O interstitial in amorphous InGaZnO<sub>4</sub> (cooling rate 270 K/ps), charge 0, as a peroxide ion, with O bonded to Ga at 2.05 Å, and O bonded to Zn at 1.98 Å, In at 2.28 Å, In at 2.29 Å; r²SCAN (remark: a learned potential made the glass); internuclear separation of the bonded O–O pair 1.503 Å; harmonic wavenumber of the highest localised defect vibration (host immobilised) 793 cm⁻¹; average Bader charge of those O atoms -0.72 e